Simulation summary

r2SCAN+U gives monoclinic Li₂Ca₃V₂F₁₂ (space group C2/m) a mean atomic volume of 13.5 A^3/atom.